Calculated properties

| Compound | System | Method | Remark | Optical charge-transition level from charge +1 to 0, relative to the 4H-SiC VBM [eV] | E_rel (q: +1 → 0, after the vertical transition) [eV] | Optical charge-transition level from charge 0 to +1, relative to the 4H-SiC VBM [eV] | E_rel (q: 0 → +1, after the vertical transition) [eV] | Mass-weighted distortion ΔQ (+1/0) [amu^½ Å] |
|---|---|---|---|---|---|---|---|---|
| substitutional V at the Si site near the interface between SiO2 and the polar faces of 4H-SiC | 1.3 Å from the SiO2/4H-SiC(000-1) interface (C face, interface 2), on the SiC side, site bonded to 4 C | HSE | one site in one model | 1.35 | 0.42 | 0.52 | 0.42 | 0.9 |